| Compound | Space group | Theory | N(E$_F$) with SOC [per eV per atom] |
|---|---|---|---|
| La2Ni4GaSb3 | P-4m2 | DFT-r2SCAN | 0.47 |